Calculated properties

According to r2SCAN meta-GGA, AcAsO (Cmcm) has a D(EF) with spin-orbit interaction of 0.18 per eV per atom.

According to r2SCAN meta-GGA, Ba2Au7Bi intermetallic (P-4m2, no. 115) has a D(EF) with spin-orbit interaction of 0.29 per eV per atom.

According to r2SCAN meta-GGA, Nb3WFe8 intermetallic (P3m1, no. 156) has a D(EF) with spin-orbit interaction of 0.80 per eV per atom and an E_coh (SOC) of 5.27 eV per atom.

According to r2SCAN+rVV10, strontium protactinium selenide (SrPa2Se5) (I4/mcm, no. 140) has a D(EF) with spin-orbit interaction of 0.74 per eV per atom.

At the r2SCAN meta-GGA level, La2Pd4Sn3Bi intermetallic (P-4m2, no. 115) shows a D(EF) with spin-orbit interaction of 0.59 per eV per atom.

According to r2SCAN meta-GGA, Sr3LaIr8 intermetallic (R3m, no. 160) has a D(EF) with spin-orbit interaction of 0.97 per eV per atom.

At the r2SCAN meta-GGA level, Ta2Ti4C3P3 (C2/c, no. 15) shows a D(EF) with spin-orbit interaction of 0.30 per eV per atom and an E_coh (SOC) of 6.64 eV per atom.

At the r2SCAN+rVV10 level, strontium calcium silver telluride (SrCaAgTe3) (Cmcm, no. 63) shows a D(EF) with spin-orbit interaction of 0.53 per eV per atom.

At the r2SCAN meta-GGA level, Sc4IrPd2Sn intermetallic (R-3m, no. 166) shows a D(EF) with spin-orbit interaction of 0.53 per eV per atom.

According to r2SCAN meta-GGA, NiPt intermetallic (P-6m2, no. 187) has a D(EF) with spin-orbit interaction of 1.15 per eV per atom and an E_coh (SOC) of 4.88 eV per atom.

According to r2SCAN meta-GGA, ZrHfCSb (P-3m1, no. 164) has a D(EF) with spin-orbit interaction of 0.46 per eV per atom.

At the r2SCAN meta-GGA level, Hf2Zn2In intermetallic (P4/mbm, no. 127) shows a D(EF) with spin-orbit interaction of 0.46 per eV per atom.